Simulation summary

Q: What does r²SCAN molecular dynamics give for one impact of a neutral 25 eV Ar atom on hydroxylated monoclinic-HfO₂(1̄11) carrying 2.3 terminal and 2.3 bridging OH/nm², after 4.6/nm² substitutions of Cl for OH (incident along the normal, aimed at a point 0.1 Å from the highest Hf atom, on a line that passes 1.97 Å from Cl 1.2 Å above the top and 0.10 Å from Hf 0.3 Å below the top, slab at 0 K, depths below the host's highest atom, negative above it) (remark: one trajectory, not a mean)?
A: The projectile d_NN (t = 36.3 fs) is 1.68 Å, the projectile d_NN (t = 47.8 fs) is 2.53 Å, the projectile d_NN (t = 57 fs) is 2.92 Å, the projectile d_NN (t = 66 fs) is 3.37 Å and the projectile d_NN (t = 75.1 fs) is 3.89 Å.

Q: What does r²SCAN molecular dynamics give for one impact of a neutral 25 eV Ar atom on restructured bare β-Si₃N₄(0001) surface (incident along the normal, on a line that passes 0.67 Å from N 0.5 Å below the top and 1.64 Å from Si 0.9 Å below the top, slab at 0 K, depths below the host's highest atom, negative above it) (remark: one trajectory, not a mean)?
A: The projectile d_NN (t = 1.2 fs) is 3.35 Å, the projectile d_NN (t = 7.1 fs) is 2.72 Å, the projectile d_NN (t = 13.1 fs) is 2.12 Å, the projectile d_NN (t = 19.7 fs) is 1.73 Å, the projectile d_NN (t = 21.2 fs) is 1.72 Å and the projectile d_NN (t = 29.4 fs) is 2.01 Å.

Task: estimate the r²SCAN molecular dynamics result for one impact of a neutral 50 eV Ar atom on amorphous SiO2 with 1.4 free OH per nm² (incident at 30° from the normal, on a line that passes 1.65 Å from O 0.6 Å below the top and 1.90 Å from Si 1.2 Å below the top, slab at 0 K, depths below the host's highest atom, negative above it) (remark: one trajectory, not a mean; a learned potential made the glass).
Answer: projectile d_NN (t = 0.8 fs) 3.35 Å, projectile d_NN (t = 5 fs) 2.80 Å, projectile d_NN (t = 9.2 fs) 2.32 Å, projectile d_NN (t = 13.5 fs) 1.97 Å, projectile d_NN (t = 17.8 fs) 1.91 Å and projectile d_NN (t = 22.3 fs) 2.11 Å

Task: estimate the r²SCAN molecular dynamics result for one impact of a neutral 25 eV Ne atom on Si(100)-(2×1), with one Cl on each dimer atom (incident along the normal, aimed at a point 0.1 Å from the highest Si atom, on a line that passes 0.75 Å from Cl 1.9 Å above the top and 0.10 Å from Si at the top, slab at 0 K, depths below the host's highest atom, negative above it) (remark: one trajectory, not a mean).
Answer: projectile d_NN (t = 0.8 fs) 3.21 Å, projectile d_NN (t = 5 fs) 2.59 Å, projectile d_NN (t = 9.3 fs) 1.98 Å, projectile d_NN (t = 13.9 fs) 1.48 Å, projectile d_NN (t = 16.3 fs) 1.40 Å and projectile d_NN (t = 20.5 fs) 1.65 Å